First-principles data

According to r2SCAN+U, Mn3NiY4O12 (P-1) has a fraction of the positive contribution to thermal expansion canceled by modes with negative Grüneisen parameters at 300 K (r2SCAN+U) of 0.00 % and an average linear thermal expansion coefficient at 300 K from r2SCAN+U in the full quasi-harmonic approximation of 8.2 ppm/K.

At the r2SCAN level, Fe2TlSe2 (Cmcm) shows a volume per atom of 21.8 Å3/atom.

According to r2SCAN, Co4GeB (Pnma) has a volume per atom of 10.3 Å3/atom.

At the PBEsol level, lanthanum monogermanide (LaGe) (Cmcm) shows an E_f of -0.86 eV per atom.

At the Boltzmann equation in r2SCAN level, Zn2TeSe (I-42d) shows a wave-like tunneling fraction of the lattice thermal conductivity at 300 K from the Boltzmann transport equation with r2SCAN of 1.60 %, a max-to-min anisotropy ratio of the phonon thermal conductivity at 300 K from r²SCAN BTE calculations of 1.02, a lowest principal lattice thermal conductivity at 300 K from the phonon Boltzmann equation with r2SCAN force constants of 11.03 W/(m K), a mean phonon Γ/ω at 300 K (r2SCAN BTE) of 0.92 % and a mean κ_lat at T = 300 K obtained by solving the phonon Boltzmann equation with r2SCAN force constants of 11.16 W/(m K).

According to HSEsol, rocksaline MoMgN2 has an E_f of -1.06 eV per atom.

At the r2SCAN, with a whole hole level, CaCN2 (R-3m) (element: C, hole: whole) shows a first inflection point of the C K-edge with a full core hole of 287.6 eV, a photon energy of the first C K-edge NEXAFS peak (FCH) of 288.0 eV, an absorption cross-section at the first C K-edge peak with a full core hole of 13.312 Mb and a position of the carbon K-edge absorption maximum in the full core-hole (FCH) approximation of 288.0 eV.

According to HSE06, BaGa2GeSe6 (P1) has a computed VBM–CBM gap of 2.86 eV. Experiment gives BaGa2GeSe6 (R3) a band gap of 2.81 eV.

According to harmonic phonons (r2SCAN+U, with PBEsol+U's Born charges), MnNiCuO4 (Imma) has a softest zone-centre optic mode frequency (r²SCAN+U, negative when imaginary) of 87 1/cm, a highest Γ-point phonon frequency without LO-TO splitting (r2SCAN+U) of 671 1/cm, a minimum phonon frequency over cell-doubling q-points calculated with r2SCAN+U (negative values indicate imaginary modes) of 56 1/cm, a largest imaginary phonon frequency (r2SCAN+U, reported as negative, 0 if none) of 0 1/cm, a highest lattice vibrational frequency from r2SCAN with a Hubbard U correction of 681 1/cm and an average vibrational frequency from r2SCAN with a Hubbard U correction of 374 1/cm.

According to r2SCAN, Ti3InN2 (P6_3/mmc) has a superconducting gap variation across the Fermi surface (r2SCAN, SOC-corrected where applicable) of 46 %, an intrinsic London penetration depth of 90 nm, a clean-limit coherence length (r2SCAN, with any SOC correction) of 29 nm, a product λ⟨ω²⟩ of EPC constant and mean square phonon frequency in r2SCAN, with any SOC correction of 1093 meV² and an ω_log (r2SCAN, with any SOC correction) of 32.6 meV.

According to r2SCAN, IrNb5 (Cmmm) has a G of 84 GPa and a Young's modulus of 222 GPa.

According to strained cells' stresses (r2SCAN), Ruddlesden-Popper ZrBa2O4 has an AMSET input longitudinal modulus of 196 GPa.

According to r2SCAN+rVV10, Tl2HgSnSe4 (I-42m) has an E_f of -0.44 eV per atom.

At the Boltzmann equation in r2SCAN level, strontium aluminate (SrAl2O4) (P2_1) shows a wave-like tunneling fraction of the lattice thermal conductivity at 300 K from the Boltzmann transport equation with r2SCAN of 20.46 %, a max-to-min anisotropy ratio of the phonon thermal conductivity at 300 K from r²SCAN BTE calculations of 1.15, a lowest principal lattice thermal conductivity at 300 K from the phonon Boltzmann equation with r2SCAN force constants of 2.51 W/(m K), an average frequency-normalised phonon broadening at 300 K at the r2SCAN level of 2.3 % and a mean κ_lat at T = 300 K obtained by solving the phonon Boltzmann equation with r2SCAN force constants of 2.73 W/(m K).

According to HSE06, Nb6Mg3O11 (P-3m1) has a computed direct band gap of 1.69 eV and a computed band gap including spin-orbit coupling of 1.20 eV.

At the r2SCAN level, the (112) surface of ZrCoGe (Pnma) shows a work function φ of 4.13 eV.